Simulation summary

RPBE//rev-vdW-DF2 run on reaction Ru(Cp)* → Ru(cyclo[CCHCHCHCH])* + H* on Al/Ru-terminated RuAl(110) (remark: this method puts whole depositions too far uphill; an adsorbate's ring lies on the surface, and has nearly left its metal) finished: ΔE_rxn (species adsorbed separately) = 0.44 eV
HSE06 ΔSCF on r²SCAN geometries run on In-Ga-Zn oxide (amorphous, 1:4:1 metal atomic ratio), Ga atom (neighbours O at 1.81, 1.84 and 1.91 Å; H at 1.56 Å; nearest metal In at 3.19 Å; 1.56 Å from the defect) at an O vacancy holding two H (charge 0; as two H on metals; the missing O was bonded to 3 Ga; nearest metals Ga at 2.1 Å, Ga at 2.3 Å, Ga at 2.9 Å, Zn at 3.0 Å and Ga at 3.2 Å) (remark: not checked against measurements; a learned potential made the glass; includes a lasting rearrangement of the glass) finished: Ga 2p core-level binding energy shift relative to the Ga average in the defect-free film = -0.01 eV